DFT results

(100) Al₃P₂As surface (Imm2), 11.8 Å thick film; HSE06@PBE; ionisation energy 6.04 eV
AlN, two-dimensional (2D) nanosheet; HSE06@PBE; ionisation energy 6.22 eV
ordered In₀.₇₅Ga₀.₂₅Se (Pm), two-dimensional (2D) nanosheet, 1-layer; DFT-LDA (remark: doubtful); ionisation energy 6.23 eV
MgO, (001)-oriented film, thickness: approx. 8 Å; LDA+U; ionisation energy 5.57 eV